Simulation summary

A Be_Si center in zinc-blende silicon carbide (3C polytype, charge -1, spin 1/2, about C3v symmetry, nucleus: Si with 4 C at 1.86 to 1.90 Å, 4.87 Å from the atom with the most spin, mean of 3 alike) was studied in HSE06 (remark: the isotropic part lacks core polarization), where its smallest-magnitude principal value of the ²⁹Si hyperfine tensor equals -3.26 MHz, its ²⁹Si A-tensor principal component of second-largest magnitude equals -3.47 MHz and its ²⁹Si principal hyperfine coupling constant of largest magnitude equals -8.23 MHz.